Calculated properties

formula & system & theory & energy of mixing from TiPt2S2Se4 and TiPt2Te2Se4 as such sheets [meV/atom] \\
\hline
TiPt2TeSSe4 & atomically thin sheet & PBEsol & 42.89 \\